Computed values

Q: What does rev-vdW-DF2 give for formation of cyclo[C(CH)CCCHCH(O)]* and H* from cyclo[C(CH<sub>2</sub>)CCCHCH(O)]* on the Ir(100) facet (remark: this method missed its lab check)?
A: The forward activation barrier from the adsorbed reactant is 0.88 eV.

Q: What does RPBE//rev-vdW-DF2 give for *HfH(NH<sub>2</sub>)Cl → *Hf(NH<sub>2</sub>)Cl + *H on the Hf/N-terminated HfN(100) facet?
A: The forward activation barrier from the adsorbed reactant is 0.70 eV.

Task: estimate the rev-vdW-DF2 result for the reaction AlH2(iPr-amd)* → AlH2* + iPr-amd* on Al/Cu-terminated θ-CuAl2(101) (iPr-amd: N,N'-diisopropylacetamidinate) (remark: this method missed its lab check).
Answer: forward activation barrier from the adsorbed reactant 0.98 eV and apparent activation energy relative to the gas-phase reactant -0.39 eV

Q: What does r2SCAN+rVV10//rev-vdW-DF2 give for AlH(CH<sub>3</sub>)<sub>2</sub>* dissociation to AlH(CH<sub>3</sub>)* + CH<sub>3</sub>* on Sc-precovered Al<sub>3</sub>Sc(111) (Al/Sc termination, 10.3 Sc adatoms nm⁻²) (A = 1.16 nm²) (remark: the same calculation in rev-vdW-DF2 missed its lab check on clean surfaces' barriers; the program warned about an electronic state; it may split as it lands; further bonds break past the saddle)?
A: The forward activation barrier from the adsorbed reactant is 0.32 eV.

Q: What does RPBE//rev-vdW-DF2 give for the surface reaction Al(CH<sub>3</sub>)F<sub>2</sub>_ads → AlF<sub>2</sub>_ads + CH<sub>3</sub>_ads at the Al/Ru-terminated (110) surface of RuAl?
A: The forward activation barrier from the adsorbed reactant is 0.03 eV and the apparent activation energy relative to the gas-phase reactant is -0.78 eV.

Q: What does r2SCAN+rVV10//rev-vdW-DF2 give for the reaction SiH3Cl* → SiH3* + Cl* on Si-terminated PtSi(011) (axes b < a < c) precovered with 3.8 CH3 per nm² (A = 1.58 nm²) (remark: the same calculation in rev-vdW-DF2 missed its lab check on clean surfaces' barriers)?
A: The forward activation barrier from the adsorbed reactant is 0.51 eV, the reverse activation energy relative to the separately adsorbed products is 2.15 eV, the apparent activation energy relative to the gas-phase reactant is 0.12 eV and the transition-state destabilisation relative to the clean surface, both energies referenced to the gas (positive = less stable) is 0.05 eV.

Task: estimate the rev-vdW-DF2 result for the reaction RuO(cymene)* → RuO* + cymene* on Ru(10-11) (cymene: p-cymene) (remark: this method missed its lab check; an adsorbate's ring lies on the surface, and has nearly left its metal; the barrier may be far too high, as the path may not begin at the reactant's lowest pose).
Answer: forward activation barrier from the adsorbed reactant 0.75 eV

Q: What does RPBE//rev-vdW-DF2 give for the Al(CH<sub>3</sub>)<sub>2</sub>ClF* → Al(CH<sub>3</sub>)<sub>2</sub>F* + Cl* step on Al-terminated D0₂₃-ZrAl<sub>3</sub>(110) (remark: the barrier may be too low, as DFT didn't follow the whole path)?
A: The forward activation barrier from the adsorbed reactant is 0.68 eV.

Q: What does rev-vdW-DF2 give for the reaction Rh(C2H4)2(Cp)* → Rh(C2H4)(Cp)* + C2H4* on Rh(211) precovered with 1.7 (Cp) per nm² (A = 1.78 nm²) (remark: this method missed its lab check on clean surfaces' barriers; the layer rearranges into a higher form than its reference, and a lower one may exist; an adsorbate's ring lies on the surface, and has nearly left its metal; an adsorbed state may be short-lived; the search may have missed a lower arrangement of the layer)?
A: The forward activation barrier from the adsorbed reactant is 0.01 eV.

Q: What does optB88-vdW//rev-vdW-DF2 give for the reaction Mo((CH3)3CN)2(N(CH3)2)2* → Mo((CH3)3CN)2(CH3NCH2)(N(CH3)2)* + H* on Si-terminated Mo3Si(110) (remark: the same calculation in rev-vdW-DF2 missed its lab check)?
A: The forward activation barrier from the adsorbed reactant is 0.99 eV.

Task: estimate the RPBE//rev-vdW-DF2 result for loss of one H atom from adsorbed HCHO to the surface, forming HCO* and H*, on Al-terminated Ni<sub>2</sub>Al<sub>3</sub>(10-11) (remark: the barrier may be too low, as DFT didn't follow the whole path).
Answer: forward activation barrier from the adsorbed reactant 0.85 eV and apparent activation energy relative to the gas-phase reactant -1.16 eV

Task: estimate the RPBE//rev-vdW-DF2 result for the reaction cyclo[C(CH<sub>2</sub>CH<sub>3</sub>)(SiI<sub>2</sub>)CHCHCHCH]* → cyclo[C(CH<sub>2</sub>CH<sub>3</sub>)(SiI)CHCHCHCH]* + I* on Ni/Si-terminated NiSi(010) (axes b < a < c) (remark: may include a sideways shift of the top layer, which this method favours).
Answer: forward activation barrier from the adsorbed reactant 0.22 eV

Task: estimate the optB88-vdW//rev-vdW-DF2 result for CH<sub>3</sub>CHCH<sub>2</sub>* → CH<sub>2</sub>CHCH<sub>2</sub>* + H* on Pt(111) (remark: the same calculation in rev-vdW-DF2 missed its lab check).
Answer: forward activation barrier from the adsorbed reactant 0.88 eV and apparent activation energy relative to the gas-phase reactant -0.60 eV

Task: estimate the RPBE//rev-vdW-DF2 result for the reaction SiH3N(CH3)2* → SiH2N(CH3)2* + H* on Si-terminated tetragonal WSi2(112) precovered with 12.9 O per nm² (1.24 nm² cell) (remark: the surface itself rearranges; may include a further rebuilding of the surface).
Answer: forward activation barrier from the adsorbed reactant 1.43 eV and transition-state destabilisation relative to the clean surface, both energies referenced to the gas (positive = less stable) 1.14 eV

Q: What does RPBE//rev-vdW-DF2 give for the reaction Co(CH2CHCH2)(CO)3* → Co(CH2CHCH)(CO)3* + H* on Co/Si-terminated CoSi(100) precovered with 3.8 CO per nm² (1.56 nm² cell)?
A: The forward activation barrier from the adsorbed reactant is 1.21 eV, the reverse activation energy relative to the separately adsorbed products is 1.53 eV and the apparent activation energy relative to the gas-phase reactant is 1.25 eV.

Task: estimate the r2SCAN+rVV10//rev-vdW-DF2 result for the reaction Si2H6* → SiH3SiH2* + H* on Si-terminated MnP-type RhSi(011) (axes b < a < c) precovered with 4.4 CH2CHCH2 per nm² (A = 1.58 nm²) (remark: the same calculation in rev-vdW-DF2 missed its lab check on clean surfaces' barriers; an adsorbed state may be short-lived; the barrier may be too high, as the path starts above the reactants' lowest state; the layer rearranges into a higher form than its reference, and a lower one may exist; the saddle is mainly another motion than the bond's breaking).
Answer: forward activation barrier from the adsorbed reactant 1.03 eV

Task: estimate the RPBE//rev-vdW-DF2 result for the elementary step *SiCl<sub>2</sub>F → *SiClF + *Cl on the Si/Ti-terminated (131) facet of TiSi<sub>2</sub> (C54 structure, a < b < c).
Answer: forward activation barrier from the adsorbed reactant 0.09 eV

Task: estimate the RPBE//rev-vdW-DF2 result for the reaction Al(acac)I* → Al(acac)* + I* on Al-terminated NiAl(100) (acac: acetylacetonate) (remark: close to its periodic image, so may depend on the cell's size).
Answer: forward activation barrier from the adsorbed reactant 0.61 eV

Task: estimate the RPBE//rev-vdW-DF2 result for the reaction CF4* → CF3* + F* on W(110).
Answer: forward activation barrier from the adsorbed reactant 1.44 eV and apparent activation energy relative to the gas-phase reactant 1.51 eV

Q: What does optB88-vdW//rev-vdW-DF2 give for the reaction Mo(N(CH3)2)4* → Mo(N(CH3)2)3* + N(CH3)2* on Si-terminated tetragonal MoSi2(112) precovered with 4.8 CH3 per nm² (A = 1.65 nm²) (remark: the same calculation in rev-vdW-DF2 missed its lab check on clean surfaces' barriers; the surface itself rearranges; the layer rearranges into a higher form than its reference, and a lower one may exist; DFT didn't follow the whole path)?
A: The forward activation barrier from the adsorbed reactant is 2.29 eV and the apparent activation energy relative to the gas-phase reactant is 1.27 eV.

Task: estimate the RPBE//rev-vdW-DF2 result for the reaction MoH2(EtCp)2* → MoH(EtCp)2* + H* on Mo(110) precovered with 1.7 (EtCp) per nm² (A = 1.75 nm²) (remark: an adsorbate's ring lies on the surface, and has nearly left its metal).
Answer: forward activation barrier from the adsorbed reactant 0.12 eV

Q: What does optB88-vdW//rev-vdW-DF2 give for AlH(CH<sub>3</sub>)<sub>2</sub>I(ads) → AlH(CH<sub>3</sub>)I(ads) + CH<sub>3</sub>(ads) on η2-phase CuAl(001), Al/Cu-terminated, Miller indices referred to axes b < c < a (remark: the same calculation in rev-vdW-DF2 missed its lab check; the saddle is mainly another motion than the bond's breaking)?
A: The forward activation barrier from the adsorbed reactant is 0.82 eV.

Q: What does optB88-vdW//rev-vdW-DF2 give for Si<sub>3</sub>H<sub>8</sub>(ads) → SiH<sub>3</sub>SiH<sub>2</sub>SiH<sub>2</sub>(ads) + H(ads) on Si-terminated NbSi<sub>2</sub>(10-12), N(CH<sub>3</sub>)<sub>2</sub>-precovered at 3.9 nm⁻² (A = 1.53 nm²) (remark: the same calculation in rev-vdW-DF2 missed its lab check on clean surfaces' barriers; an adsorbed state may be short-lived; it may split as it lands; the surface itself rearranges; the layer rearranges into a higher form than its reference, and a lower one may exist)?
A: The forward activation barrier from the adsorbed reactant is 0.46 eV.

Q: What does rev-vdW-DF2 give for the reaction Ti(CH<sub>3</sub>CH(CH<sub>3</sub>)O)4* → Ti(CH<sub>3</sub>CH(CH<sub>3</sub>)O)3* + CH<sub>3</sub>CH(CH<sub>3</sub>)O* on Si/Ti-terminated Ti<sub>5</sub>Si<sub>3</sub>(0001) (remark: this method missed its lab check; the program warned about an electronic state)?
A: The forward activation barrier from the adsorbed reactant is 0.38 eV and the apparent activation energy relative to the gas-phase reactant is -3.36 eV.